BaCeMn2O6 (P4/mmm) was studied in MACE-MPA-0 (machine-learned potential), where its min. optical phonon freq. at Γ (imag. as negative) equals -72.44 1/cm.